We ran PBEsol on ordered PbS$_{0.25}$Se$_{0.5}$Te$_{0.25}$ (P4/mmm, tetragonal) and found that its bulk modulus is 52 GPa.
When a neutral Ba-site vacancy (V$_{Ba}$) (site 2 of 2) in barium zinc germanide Ba$_{3}$Zn$_{4}$Ge$_{2}$ (C2/m, monoclinic) (27-atom simulation cell) is calculated with HSE06, the density of states within about 0.4 eV of the Fermi level is 0.420 states/eV per atom.
As measured, undoped MgSiP2 (chalcopyrite, I-42d) has a band gap of 2.03 eV. We ran vdW-DF2 on a Bi-for-Mg substitution (Bi$_{Mg}$) in chalcopyrite MgSiP$_{2}$ (on 1 of 16 sublattice sites) and found that its computed widest gap near the Fermi level is 0.772 eV and its computed gap between filled and empty levels is 0.000 eV.
We ran r2SCAN on a neutral Ti-site vacancy (V$_{Ti}$) (site 2 of 2) in In1 N2 S1 Ti4 (P$\bar{6}$m2, hexagonal) (supercell size: 32 atoms, reference: pure elements) and found that its defect formation energy is 2.81 eV.
We ran r2SCAN on C1 S2 Sc4 Se1 (Cmmm, orthorhombic) and found that its volume is 17.1 Å³/atom.
We ran PET-OMat-S (machine-learned potential) on I substituting for Te (I_Te) in NaGaTe2 (I-42d, tetragonal) (substitution level 1/16) and found that its substitution energy is 0.01 eV.
We ran LDA on the (10$\bar{1}$0) surface of yttrium copper aluminum silicide Y$_{3}$CuAl$_{3}$Si$_{2}$ (P$\bar{6}$2m, hexagonal) (d$_{slab}$ = 17.8 Å) and found that its density of states within about 0.2 eV of the Fermi level is 0.452 states/eV per atom.
When the (11-20) surface of Ti2Au2C (R-3m) (10.6 Å film) is calculated with LDA, the work function is 3.82 eV.
When Cl1 Ni1 O3 Sr2 (100) (P4/nmm, tetragonal) (d$_{slab}$ = 9.5 Å) is calculated with HSE06, the density of states within about 0.2 eV of the Fermi level is 0.063 states/eV per atom, the spin polarisation near the Fermi level is 99.90 % and the largest spin moment on one atom is 1.099 μB.
When a neutral Hf vacancy (3-fold site) in Hf2Zr2N3 (R3m) (28-atom cell) is calculated with r2SCAN, the density of states within about 0.4 eV of the Fermi level is 0.383 states/eV per atom.
We ran PBEsol on the (10$\bar{1}$1) surface of Rh-Ag-Sn compound Rh$_{2}$AgSn$_{4}$ (R$\bar{3}$m, rhombohedral) (d$_{slab}$ = 10.9 Å) and found that its work function is 4.35 eV.
When the (100) surface of Fe2CoNi3 (Cmmm) (6.9 Å film) is calculated with MEAM (force field), the surface energy is 2.13 J/m2.
We ran HSE06 on Mg2Hg2SeTe3 (Pm) and found that its energy of formation is -0.68 eV/atom.
We ran HSE06 on a neutral Ni-site vacancy (V$_{Ni}$) in sodium nickel oxide Na$_{2}$NiO$_{2}$ (Cmc2$_{1}$, orthorhombic) (30-atom simulation cell) and found that its computed gap between filled and empty levels is 1.255 eV, its net spin moment of the cell is 2 μB and its largest spin moment on one atom is 0.816 μB.
When a Ti-for-Pt substitution (Ti$_{Pt}$) in niggliite (PtSn) (on 1 of 16 sublattice sites) is calculated with r²SCAN-L, the density of states within about 0.4 eV of the Fermi level is 0.420 states/eV per atom.
When the hafnium zirconium oxide HfZrO (P2/m, monoclinic) is calculated with r2SCAN, the bulk modulus is 174 GPa.
We ran rMS-RPBEl on a Ge-for-Si substitution (Ge$_{Si}$) in Ba3 I2 Si1 (Fddd, orthorhombic) (on 1 of 4 sublattice sites) and found that its computed widest gap near the Fermi level is 0.450 eV and its computed gap between filled and empty levels is 0.450 eV.
When a neutral Zr-site vacancy (V$_{Zr}$) in Zr-Ag-In compound ZrAg$_{2}$In (Fm$\bar{3}$m, cubic) (32-atom simulation cell) is calculated with r2SCAN, the density of states within about 0.4 eV of the Fermi level is 0.334 states/eV per atom.
We ran HSE06+D3(BJ) on a C-for-As substitution (C$_{As}$) in As1 S2 Sb2 (C2/m, monoclinic) (on 1 of 6 sublattice sites) and found that its computed widest gap near the Fermi level is 0.238 eV and its computed gap between filled and empty levels is 0.000 eV.
When Li substituting for Mn in MnAl6 (Cmcm) (1 in 4) is calculated with r2SCAN, the lattice constant a is 7.482 Å, the lattice constant b is 6.513 Å, the lattice constant c is 8.724 Å, the mean distance from the doped site to its 10 nearest neighbours is 2.616 Å and the change in volume per atom is 1.620 %.
We ran BLYP on the Mg-Sc-Rh-Pd compound MgScRhPd (F$\bar{4}$3m, cubic) (remark: doubtful: it includes the strain energy of another functional's geometry) and found that its energy of formation is -0.91 eV/atom.
When the (101) surface of Ti-Co-Bi compound Ti$_{4}$CoBi$_{2}$ (I4/mcm, tetragonal) (d$_{slab}$ = 6.5 Å) is calculated with HSEsol (remark: doubtful: it includes the strain energy of another functional's geometry), the surface energy is 1.74 J/m2.
When the (110) surface of Mg-In-Ga compound MgIn$_{2}$Ga (I$\bar{4}$m2, tetragonal) (d$_{slab}$ = 4.4 Å) is calculated with PBEsol, the surface energy is 0.66 J/m2.
We ran PBEsol on the Co-Pt-Cu compound CoPt$_{2}$Cu$_{2}$ (R3m, rhombohedral) (remark: without LO-TO splitting) and found that its top optical phonon is 269 cm-1.